Computed values

formula  case  method  remark  result
gas-phase dissociation AlMe2(AsH3)⁻ → AlMe(AsH3) + CH3⁻  -  ωB97M-V//ωB97X-D3(BJ)  not checked against measurements  D(0 K) 2.67 eV
solid Ru(C14H15)(C5Me5) (C14H15 has SMILES Cc1c2c(c(C)[c-]3cccc13)CCC2)  molecular crystal, space group P-1, 2 formula units per primitive cell  rev-vdW-DF2  -  D_calc 1.468 g/cm^3